DFT results

PBE+D3(BJ) gives SrHgPBr (space group Pmm2) (uniaxial ε_[010] = +2%, ε⊥ = 0) a softest optical mode frequency at q = 0 (negative if unstable) of 38.76 cm^-1. PET-OMAD-S (machine-learned potential) predicts that B11 ZrAg (space group P4/nmm) (-0.5% biaxial strain in the (100) plane) has a softest optical mode frequency at q = 0 (negative if unstable) of 127.0 cm^-1. CHGNet 0.3.0 (machine-learned potential) gives zirconium dioxide (ZrO2) (space group P42/nmc) ((001) plane strained biaxially by -3.6%) a softest optical mode frequency at q = 0 (negative if unstable) of 143.0 cm^-1. SevenNet-l3i5 (machine-learned potential) predicts that ordered PtGe0.25Si0.75 (space group R3m) has a softest optical mode frequency at q = 0 (negative if unstable) of -51.08 cm^-1. optB88-vdW gives 3R-molybdenum disulphide (at a pressure of 4 GPa) a softest optical mode frequency at q = 0 (negative if unstable) of 283.9 cm^-1. PET-OMAD-S (machine-learned potential) gives HfTaSi4 (space group Amm2) a softest optical mode frequency at q = 0 (negative if unstable) of 97.87 cm^-1. PET-OMAD-S (machine-learned potential) predicts that tantalum phosphide (TaP) (space group I41md) (+2.25% shear, axes [100] and [001]) has a softest optical mode frequency at q = 0 (negative if unstable) of 134.1 cm^-1. DFT (LDA) gives Mg4HfSiO8 (space group F-43m) a softest optical mode frequency at q = 0 (negative if unstable) of 153.3 cm^-1. PET-OMAD-S (machine-learned potential) predicts that bismuth(III) oxide (Bi2O3) (space group P-3m1) has a softest optical mode frequency at q = 0 (negative if unstable) of 62.63 cm^-1. SevenNet-l3i5 (machine-learned potential) predicts that In5NAs4 (space group Cm) has a softest optical mode frequency at q = 0 (negative if unstable) of 50.33 cm^-1. PBE+D3(BJ) predicts that a 2D sheet of InSbSeTe2 has a softest optical mode frequency at q = 0 (negative if unstable) of 24.67 cm^-1. PET-MAD-S 1.6+D3(BJ) (machine-learned potential) predicts that ordered Cd0.5Hg0.5I2 (space group P-4m2) has a softest optical mode frequency at q = 0 (negative if unstable) of 14.84 cm^-1. DFT (PBEsol) gives Sr2TiPbO6 (space group I4/m) a softest optical mode frequency at q = 0 (negative if unstable) of -75.69 cm^-1, a one-third of the trace of the high-frequency dielectric tensor of 5.818 and a static refractive index n(0) averaged over directions of 2.412. MACE-MPA-0 (machine-learned potential) gives Sr2ScTaO6 (space group C2/c) ((001) in-plane biaxial strain of +1.5%, no out-of-plane cell relaxation) a softest optical mode frequency at q = 0 (negative if unstable) of -60.82 cm^-1. AM05 gives BaPbPI (space group Pmm2) a softest optical mode frequency at q = 0 (negative if unstable) of -32.64 cm^-1. MACE-MPA-0 (machine-learned potential) predicts that lithium bismuthide (Li3Bi) (space group Fm-3m) (using the Li3Zn cell parameters) has a softest optical mode frequency at q = 0 (negative if unstable) of 217.9 cm^-1.